Simulation summary

RhAsI [#156] by PBE+D3(BJ) (remark: doubtful) => c lattice constant 5.327 Å
beta-Sn3N4 [#176], boron on the tin site, site fraction 1/12 by r2SCAN meta-GGA => c lattice constant 3.393 Å, doped-site bond distance d_avg, averaged over the 4 nearest neighbours 1.631 Å, change in cell volume per atom -9.625 %
SnSi4C5 [#119], boron on the carbon site (site 3 of 3), x_B = 20% by DFT (PBE) => c lattice constant 23.57 Å, doped-site bond distance d_avg, averaged over the 4 nearest neighbours 2.147 Å, change in cell volume per atom 3.352 %
Ba2ZrNbO6 [P4/mmm], Cl substituting for O (next to 2 Zr), 8.33% Cl by DFT (PBEsol) => c lattice constant 8.353 Å, doped-site bond distance d_avg, averaged over the 2 nearest neighbours 2.468 Å, change in cell volume per atom 4.801 %
TiMoSeTe3 [#156] by rev-vdW-DF2 (remark: doubtful) => c lattice constant 13.50 Å
PbF4 [I4/mmm] by r2SCAN+D3(BJ) (remark: doubtful) => c lattice constant 7.769 Å; vs expt.: a = 4.247, c = 8.03 Å (SnF4 type)
LiFeP [#129] by DFT (PBEsol) (remark: doubtful) => c lattice constant 5.824 Å; vs expt.: a = 3.692, c = 6.031 Å (anti-PbFCl structure)
Li6O2ClBr [#123], magnesium on the lithium site (site 2 of 3), site fraction 1/18 by r2SCAN meta-GGA => c lattice constant 7.810 Å, doped-site bond distance d_avg, averaged over the 2 nearest neighbours 1.965 Å, change in cell volume per atom 4.804 %
GeSb2Se2Te2 [#160], phosphorus on the selenium site (6-fold site), site fraction 1/8 by r2SCAN+rVV10 (remark: doubtful) => c lattice constant 40.77 Å
Hf2ZrTiO8 [P-4m2], P substituting for O (next to 2 Hf and 1 Ti), 1 in 16 by DFT-LDA => c lattice constant 10.07 Å, doped-site bond distance d_avg, averaged over the 3 nearest neighbours 2.369 Å, change in cell volume per atom 3.639 %
Ti2TaCo9 [#123], aluminum on the cobalt site (site 4 of 4), x_Al = 11.1% by DFT (PBEsol) => c lattice constant 11.05 Å, doped-site bond distance d_avg, averaged over the 12 nearest neighbours 2.600 Å, change in cell volume per atom 3.283 %
Bi2Te2Se [R-3m], Sb substituting for Se, under -1% of biaxial strain in the (0001) plane (on the ordered crystal's own axes), 14.3% Sb by PBE+D3(BJ) (remark: doubtful) => c lattice constant 29.94 Å